According to r2SCAN meta-GGA, CLa3Sn [No. 221] has a V/N of 28.5 Å³/atom. At the r2SCAN meta-GGA level, Ag5CuNi2 [No. 10] shows a V/N of 14.9 Å³/atom. At the DFT (PBEsol) level, In6PSb5 [No. 25] shows a V/N of 32.9 Å³/atom. According to revPBE0, CdHg3Te4 [No. 38] has a V/N of 35.9 Å³/atom. At the AM05 level, Cd4RhSc [No. 216] shows a V/N of 19.0 Å³/atom. According to HSE06+D3(BJ), AgBrCl [No. 10] has a V/N of 25.2 Å³/atom. According to DFT-LDA, Al3InP2Sb2 [No. 8] has a V/N of 25.2 Å³/atom. At the SevenNet-l3i5 (machine-learned potential) level, AcCsF4 [No. 123] (uniaxially strained by +3% along [001]) shows a V/N of 22.0 Å³/atom. At the r2SCAN meta-GGA level, BiLaNa2STe3 [No. 6] shows a V/N of 31.9 Å³/atom. According to MS-PBEl, Rh9TiV2 [No. 164] has a V/N of 13.6 Å³/atom. At the EAM (force field) level, Ta3Pd2 [I4/mmm] (-2% biaxial strain in the (001) plane) shows a V/N of 17.2 Å³/atom. According to r2SCAN meta-GGA, Pb2S2Se3Zn3 [No. 160] has a V/N of 26.9 Å³/atom.